{"formula": "Zn interstitial near the amorphous HfO2/amorphous In3GaZn2O8 interface", "case": "3.9 Å into the amorphous HfO2 from interface 2, bonded to 5 O at charge +2", "xc": "HISS", "remark": "one site in one model; shallow levels aren't counted", "most stable charge state over the full EF range of the a-In3GaZn2O8 bandgap [e]": 2}
{"formula": "Al on In's site near the interface of amorphous Al2O3 on amorphous In3GaZn2O8", "case": "0.7 Å into the amorphous In3GaZn2O8 from interface 1, at a site bonded to 5 O", "xc": "DFT-r2SCAN", "remark": "one site in one model; shallow levels aren't counted", "most stable charge state over the full EF range of the a-In3GaZn2O8 bandgap [e]": 0.00}